{"formula": "Cu1 Ge4 Mn3 Nd2", "sg": "No. 115", "xc": "r2SCAN meta-GGA", "density [g/cm³]": 7.19, "energy above competing phases [meV/atom]": 13, "states at Fermi level [per eV per atom]": 0.44}
{"formula": "Ba3 Cu2 Li5", "sg": "No. 127", "xc": "r2SCAN meta-GGA", "density [g/cm³]": 3.20, "energy above competing phases [meV/atom]": 60, "cohesive energy [eV/atom]": 2.14, "states at Fermi level [per eV per atom]": 0.49}